With r2SCAN, we obtain for double perovskite LiBa₂ReO₆ (space group Fm3̄m) a vib. free energy (50 K) of 58 meV per atom, a vib. free energy (100 K) of 56 meV per atom, a vib. free energy (200 K) of 43 meV per atom, a vib. free energy (298 K) of 23 meV per atom, a vib. free energy (600 K) of -78 meV per atom and a vib. free energy (1000 K) of -268 meV per atom.
With r2SCAN, we obtain for Mg2CdZnS4 (space group I-42m) a vib. free energy (50 K) of 41 meV per atom, a vib. free energy (100 K) of 37 meV per atom, a vib. free energy (200 K) of 22 meV per atom, a vib. free energy (298 K) of -4 meV per atom, a vib. free energy (600 K) of -122 meV per atom and a vib. free energy (1000 K) of -338 meV per atom.
Calculations on Ta₉VO₂₅ (space group I4̄) with r2SCAN yield a vib. free energy (50 K) of 70 meV per atom, a vib. free energy (100 K) of 68 meV per atom, a vib. free energy (200 K) of 59 meV per atom, a vib. free energy (298 K) of 42 meV per atom, a vib. free energy (600 K) of -45 meV per atom and a vib. free energy (1000 K) of -215 meV per atom.
With r2SCAN, we obtain for L21 Cu₂ZrIn a vib. free energy (50 K) of 25 meV per atom, a vib. free energy (100 K) of 20 meV per atom, a vib. free energy (200 K) of -2 meV per atom, a vib. free energy (298 K) of -35 meV per atom, a vib. free energy (600 K) of -181 meV per atom and a vib. free energy (1000 K) of -435 meV per atom.
Calculations on K₂Pu₂O₇ (space group C2/c) with r2SCAN yield a vib. free energy (50 K) of 51 meV per atom, a vib. free energy (100 K) of 48 meV per atom, a vib. free energy (200 K) of 34 meV per atom, a vib. free energy (298 K) of 11 meV per atom, a vib. free energy (600 K) of -99 meV per atom and a vib. free energy (1000 K) of -301 meV per atom.
Calculations on Sr₄RhO₆ (space group R3̄c) with r2SCAN yield a vib. free energy (50 K) of 50 meV per atom, a vib. free energy (100 K) of 48 meV per atom, a vib. free energy (200 K) of 37 meV per atom, a vib. free energy (298 K) of 16 meV per atom, a vib. free energy (600 K) of -87 meV per atom and a vib. free energy (1000 K) of -280 meV per atom.
With r2SCAN, we obtain for antiperovskite Sc3AlC (space group Pm-3m) a vib. free energy (50 K) of 51 meV per atom, a vib. free energy (100 K) of 50 meV per atom, a vib. free energy (200 K) of 39 meV per atom, a vib. free energy (298 K) of 20 meV per atom, a vib. free energy (600 K) of -79 meV per atom and a vib. free energy (1000 K) of -267 meV per atom.
With r2SCAN+rVV10, we obtain for CsGdSiS₄ (space group P2₁2₁2₁) a vib. free energy (50 K) of 40 meV per atom, a vib. free energy (100 K) of 35 meV per atom, a vib. free energy (200 K) of 16 meV per atom, a vib. free energy (298 K) of -13 meV per atom, a vib. free energy (600 K) of -143 meV per atom and a vib. free energy (1000 K) of -373 meV per atom.
Calculations on La₂MgMnO₆ (space group R3̄) with r2SCAN+U yield a vib. free energy (50 K) of 64 meV per atom, a vib. free energy (100 K) of 62 meV per atom, a vib. free energy (200 K) of 52 meV per atom, a vib. free energy (298 K) of 35 meV per atom, a vib. free energy (600 K) of -53 meV per atom and a vib. free energy (1000 K) of -227 meV per atom.
With r2SCAN, we obtain for AgZn₂MnSe₄ (space group I4̄2m) a vib. free energy (50 K) of 25 meV per atom, a vib. free energy (100 K) of 19 meV per atom, a vib. free energy (200 K) of -6 meV per atom, a vib. free energy (298 K) of -42 meV per atom, a vib. free energy (600 K) of -195 meV per atom and a vib. free energy (1000 K) of -459 meV per atom.
With r2SCAN, we obtain for τ-boride V₂Co₂₁B₆ a vib. free energy (50 K) of 54 meV per atom, a vib. free energy (100 K) of 53 meV per atom, a vib. free energy (200 K) of 43 meV per atom, a vib. free energy (298 K) of 24 meV per atom, a vib. free energy (600 K) of -71 meV per atom and a vib. free energy (1000 K) of -254 meV per atom.
With r2SCAN, we obtain for Sc₃IrO₆ (space group R3̄) a vib. free energy (50 K) of 69 meV per atom, a vib. free energy (100 K) of 68 meV per atom, a vib. free energy (200 K) of 61 meV per atom, a vib. free energy (298 K) of 47 meV per atom, a vib. free energy (600 K) of -32 meV per atom and a vib. free energy (1000 K) of -191 meV per atom.
Calculations on ZnBeS₂ (space group Pna2₁) with r2SCAN yield a vib. free energy (50 K) of 56 meV per atom, a vib. free energy (100 K) of 55 meV per atom, a vib. free energy (200 K) of 44 meV per atom, a vib. free energy (298 K) of 26 meV per atom, a vib. free energy (600 K) of -70 meV per atom and a vib. free energy (1000 K) of -253 meV per atom.
Calculations on BaGa₂Ge₂O₈ (space group P2₁/c) with r2SCAN yield a vib. free energy (50 K) of 70 meV per atom, a vib. free energy (100 K) of 68 meV per atom, a vib. free energy (200 K) of 57 meV per atom, a vib. free energy (298 K) of 38 meV per atom, a vib. free energy (600 K) of -53 meV per atom and a vib. free energy (1000 K) of -229 meV per atom.
Calculations on Ga₂AlN₃ (space group Imm2) with r2SCAN yield a vib. free energy (50 K) of 85 meV per atom, a vib. free energy (100 K) of 84 meV per atom, a vib. free energy (200 K) of 79 meV per atom, a vib. free energy (298 K) of 68 meV per atom, a vib. free energy (600 K) of 1 meV per atom and a vib. free energy (1000 K) of -140 meV per atom.
With r2SCAN, we obtain for Zr2NiP (space group P21/m) a vib. free energy (50 K) of 37 meV per atom, a vib. free energy (100 K) of 35 meV per atom, a vib. free energy (200 K) of 21 meV per atom, a vib. free energy (298 K) of -4 meV per atom, a vib. free energy (600 K) of -122 meV per atom and a vib. free energy (1000 K) of -337 meV per atom.
Calculations on Sm3NiAlS7 (space group P63) with r2SCAN yield a vib. free energy (50 K) of 38 meV per atom, a vib. free energy (100 K) of 35 meV per atom, a vib. free energy (200 K) of 19 meV per atom, a vib. free energy (298 K) of -8 meV per atom, a vib. free energy (600 K) of -130 meV per atom and a vib. free energy (1000 K) of -351 meV per atom.
With r2SCAN+U, we obtain for orthorhombic perovskite calcium manganate a vib. free energy (50 K) of 68 meV per atom, a vib. free energy (100 K) of 68 meV per atom, a vib. free energy (200 K) of 61 meV per atom, a vib. free energy (298 K) of 47 meV per atom, a vib. free energy (600 K) of -31 meV per atom and a vib. free energy (1000 K) of -190 meV per atom.
With r2SCAN+rVV10, we obtain for KSnSb (space group P6₃mc) a vib. free energy (50 K) of 18 meV per atom, a vib. free energy (100 K) of 10 meV per atom, a vib. free energy (200 K) of -21 meV per atom, a vib. free energy (298 K) of -63 meV per atom, a vib. free energy (600 K) of -236 meV per atom and a vib. free energy (1000 K) of -526 meV per atom.
Calculations on zirconium(IV) sulfide (space group R3̄m) with r2SCAN+rVV10 yield a vib. free energy (50 K) of 40 meV per atom, a vib. free energy (100 K) of 37 meV per atom, a vib. free energy (200 K) of 22 meV per atom, a vib. free energy (298 K) of -3 meV per atom, a vib. free energy (600 K) of -120 meV per atom and a vib. free energy (1000 K) of -335 meV per atom.
With r2SCAN+rVV10, we obtain for ZnC6H2O4N2·2H2O (space group P-1) a vib. free energy (50 K) of 178 meV per atom, a vib. free energy (100 K) of 177 meV per atom, a vib. free energy (200 K) of 171 meV per atom, a vib. free energy (298 K) of 161 meV per atom, a vib. free energy (600 K) of 108 meV per atom and a vib. free energy (1000 K) of -4 meV per atom.
Calculations on Mg₃In (space group P6₃/mmc) with r2SCAN yield a vib. free energy (50 K) of 28 meV per atom, a vib. free energy (100 K) of 24 meV per atom, a vib. free energy (200 K) of 4 meV per atom, a vib. free energy (298 K) of -27 meV per atom, a vib. free energy (600 K) of -167 meV per atom and a vib. free energy (1000 K) of -411 meV per atom.
With r2SCAN+rVV10, we obtain for silver(I) iodide (space group F4̄3m) a vib. free energy (50 K) of 10 meV per atom, a vib. free energy (100 K) of -3 meV per atom, a vib. free energy (200 K) of -44 meV per atom, a vib. free energy (298 K) of -97 meV per atom, a vib. free energy (600 K) of -304 meV per atom and a vib. free energy (1000 K) of -639 meV per atom.
Calculations on AlCr₃VS₈ (space group R3m) with r2SCAN yield a vib. free energy (50 K) of 48 meV per atom, a vib. free energy (100 K) of 47 meV per atom, a vib. free energy (200 K) of 36 meV per atom, a vib. free energy (298 K) of 16 meV per atom, a vib. free energy (600 K) of -85 meV per atom and a vib. free energy (1000 K) of -276 meV per atom.